DFT results

compound & symmetry & case & method & remark & result \\
\hline
RuBaN$_{3}$ & Cmcm & - & OFR2 & - & mean atomic volume 15.7 Å3/atom \\
NbWSe4 & Pm & - & r2SCAN & - & theoretical E$_{gap}$ 0.00 eV \\
MoRh2Ga & I4/mmm & - & MACE-MPA-0 (machine-learned potential) & - & mean atomic volume 14.4 Å3/atom \\
Bi$_{2}$CaSr$_{2}$ & Cmc2$_{1}$ & - & PBEsol & doubtful: the gap is so narrow that the bands may be inverted & hole conductivity effective mass (directional harmonic mean) 0.138 mₑ \\
NaCl3 & R-3m & +1% uniaxial strain along [1-100], other dimensions held & PBEsol & doubtful & hole conductivity effective mass (directional harmonic mean) 2.386 mₑ \\
Mn$_{3}$O & P6$_{3}$22 & same cell size and shape as Mn$_{3}$N & rMS-RPBEl & doubtful: the cells may be in different spin or electronic states, so their differences needn't come from the stated change & average DOS within approximately ±0.2 eV of the Fermi level 0.995 states/eV per atom; DOS spin polarization near E$_{F}$ 27.17 %; maximum local spin moment 1.705 μ_B \\
In$_{4}$PdNi$_{3}$Sr$_{4}$ & Pm & biaxially strained by +2% in the (010) plane, cell otherwise fixed & r2SCAN & doubtful & elastic strain energy 6.138 meV/atom \\
LaBa$_{2}$SbO$_{6}$ & P4/mmm & same cell size and shape as Ba$_{2}$TlSbO$_{6}$ & r2SCAN & - & avg. NN distance r$_{NN}$ 2.218 Å; average distance from the La site to its 4 nearest neighbors 2.099 Å \\
ordered Hf$_{0.5}$Ti$_{0.5}$Ir$_{3}$ & Fm$\bar{3}$m & - & SevenNet-0 (machine-learned potential) & - & ΔH$_{f}$ -0.75 eV/atom \\
GaVO4 & Cmmm & - & r2SCAN & - & speed of sound (shear waves, polycrystal) 4.461 km/s; Debye temperature derived from elastic moduli 692.2 K \\
Sc$_{2}$Se$_{2}$Te & Immm & under biaxial strain of -0.5% in the (001) plane & mBJ & - & theoretical smallest valence-to-conduction band gap at the same k-point 1.629 eV \\
CuAg$_{3}$Co$_{3}$ & Cm & - & HISS & - & theoretical E$_{gap}$ 0.00 eV \\
PbGeSi$_{4}$N$_{8}$ & I$\bar{4}$ & - & rSCAN & - & effective mass of electrons 0.45 mₑ \\
TaAu$_{3}$Te$_{4}$ & P$\bar{4}$2m & under biaxial strain of +2% in the (001) plane & r²SCAN+rVV10 & - & average DOS within approximately ±0.2 eV of the Fermi level 0.087 states/eV per atom \\
gamma-MoC & - & [1$\bar{1}$00] axis strained uniaxially by +1% & PBEsol & - & mean atomic volume 10.2 Å3/atom \\
Cd$_{2}$Ba & Imma & - & MACE-MPA-0 (machine-learned potential) & - & ΔH$_{f}$ -0.35 eV/atom \\
RuMoNb$_{2}$ & Fm$\bar{3}$m & - & PBEsol & - & Poisson's ratio (Hill) 0.308; longitudinal wave velocity of the polycrystalline aggregate 6.279 km/s; speed of sound (shear waves, polycrystal) 3.309 km/s; Debye temperature derived from elastic moduli 438.9 K \\
InBa$_{5}$ & P4/mmm & [100] axis strained uniaxially by -1% & PET-OMat-S (machine-learned potential) & - & elastic strain energy 0.337 meV/atom; uniaxial tensile stress (negative in compression) -0.196 GPa \\
PtNi2In & I-4m2 & - & r2SCAN & - & mean atomic volume 14.0 Å3/atom \\
EuMg2 & P6/mmm & - & PBEsol & - & net magnetic moment μ 2.41 Bohr magnetons per atom \\
VCuLiF$_{6}$ & P312 & - & OFR2 & - & net magnetic moment μ 0.11 Bohr magnetons per atom \\
Li$_{2}$IrHg & I4/mmm & - & PET-OMat-S (machine-learned potential) & without LO-TO splitting & maximum zone-center phonon frequency (no LO-TO splitting) 408 cm⁻¹ \\
Ca$_{4}$N$_{2}$HBr & R$\bar{3}$m & - & r2SCAN & - & effective mass of electrons 0.82 mₑ \\
Al$_{6}$Nb & C2/m & [001] axis strained uniaxially by +0.8% & HSE06 & - & theoretical E$_{gap}$ 0.00 eV \\
ordered Na$_{0.8}$Cs$_{0.2}$H & R$\bar{3}$m & - & r2SCAN & - & theoretical E$_{gap}$ 2.50 eV \\
Ta$_{2}$SrCa$_{3}$O$_{9}$ & P$\bar{3}$m1 & - & MS1 & doubtful & hole conductivity effective mass (directional harmonic mean) 1.878 mₑ \\
SnSi$_{4}$O$_{9}$ & C2 & at p = 1.5 GPa & r²SCAN+rVV10 & doubtful & hole conductivity effective mass (directional harmonic mean) 2.675 mₑ \\
Hg2Zn5S5Se2 & R3m & +0.8% biaxial strain in the (0001) plane & r2SCAN & - & mean atomic volume 22.4 Å3/atom \\
MnMgTeO$_{6}$ & P312 & - & PET-OMat-S (machine-learned potential) & not the ground state & modulus of rigidity (Hill average) 64.06 GPa; Young's modulus (Voigt–Reuss–Hill average) 162.4 GPa; C$_{11}$ 276.9 GPa; C$_{12}$ 101.3 GPa; C$_{13}$ 55.28 GPa; C$_{33}$ 143.6 GPa \\
Ni$_{3}$Pt$_{3}$TiHf & Fmmm & at p = 6 GPa & r2SCAN & - & lattice parameter a 7.510 Å; lattice parameter b 7.648 Å; lattice parameter c 15.08 Å; volumetric mass density 15.14 g/cm^3; avg. NN distance r$_{NN}$ 2.613 Å; shortest Ni–X distance (X in the first shell) 2.598 Å \\
SiH4 & C2/c & at 4 GPa & r²SCAN+D3(BJ) & doubtful: two programs disagree under rev-vdW-DF2 & mean atomic volume 8.9 Å3/atom \\
CuSrO$_{2}$ & Cmcm & under +1.12% shear between [001] and [100] & HSE06 & - & average DOS within approximately ±0.2 eV of the Fermi level 0.107 states/eV per atom \\